Simulation summary

beta-Si3N4 [P63/m], Sb on Si's site / DD-RSH-CAM (remark: this method missed its lab check) / highest stable charge q 1 e
amorphous InGaZnO4 quenched at 270 K/ps, O atom (neighbours Ga at 1.83 Å (which has 4 O), Ga at 1.87 Å (4 O), In at 2.16 Å (5 O); 2.41 Å from the defect) at an O vacancy (charge +2; the missing O was bonded to 3 In and 1 Ga; nearest metals In at 2.2 Å, In at 2.3 Å, Ga at 2.3 Å, In at 2.7 Å and In at 3.4 Å) / r²SCAN with a full core hole (remark: such values missed their lab check; a learned potential made the glass; the structure isn't a minimum in HSE06) / ΔE_onset (O K-edge XAS, relative to the same atom without the defect) 0.30 eV / defect-induced shift of the same atom's O K-edge absorption centroid -0.14 eV
the aqueous oxidation of the Ge-H bond of Ge(SiH3)F2-H (a cluster model of SiGe) by HO2⁻, 3 further explicit waters, etchant at 1 mol/L, multistep oxidation / ωB97M-V/SMD//B3LYP-D4 (remark: this method missed its lab check; the change with temperature is unreliable; probably too high, as this functional overestimates saddles with a long O-O bond; ωB97M-V's barriers for Ge and SiGe are far above those from measured etch rates) / maximum Gibbs energy rise from the reactants or any on- or off-path minimum to a later transition state at 80 °C 125.3 kJ/mol / base-10 logarithm of the per-bond Eyring rate in s⁻¹ at 80 °C and an etchant concentration of 1 mol L⁻¹ -5.7
aqueous deprotonation reaction [Ga(C3H2O4)(H2O)4]⁺ → [Ga(C3H2O4)(OH)(H2O)3] + H⁺, ligand, in any protonation state: malonate / PBE0-D3(BJ)/SMD//B3LYP-D4 with 12 explicit outer waters (remark: the same calculation in ωB97M-V/SMD missed its lab check; the method's mean absolute error on like measurements is 2.2 log units) / pKa value at 25 °C 4.5